W2TiVO8 (Pmmm), biaxially strained by -1.5% in the (001) plane by PW91 (remark: doubtful) => density of states within about 0.4 eV of the Fermi energy 0.577 states/eV per atom
Li2BiVO6 (P4/m) by DFT (LDA) => formation energy from the elements -1.79 eV per atom
Nb4AlN5 (C2/m), -2% biaxial strain in the (100) plane by PET-OMat-S (machine-learned potential) => cell volume per atom 10.3 Å3/atom
LaScSi2O7 (C2), biaxially strained by -2% in the (001) plane by DFT-PBE => lattice parameter a 6.832 Å, lattice constant b 8.716 Å, length of lattice vector c 4.815 Å, density ρ 4.139 g cm⁻³, avg. NN distance r_NN 1.741 Å, shortest Sc nearest-neighbour distance 2.064 Å